Gd$_{2}$InGe$_{2}$ in P4/mbm
functional: r²SCAN
In 5p electron count per atom (filled states): 1.9
band center ε_5p − E$_{F}$ of occupied In states: -3.12 eV
Ge 4s electron count per atom (filled states): 1.3
band center ε_4s − E$_{F}$ of occupied Ge states: -8.78 eV
Ge 4p electron count per atom (filled states): 2.9
band center ε_4p − E$_{F}$ of occupied Ge states: -2.91 eV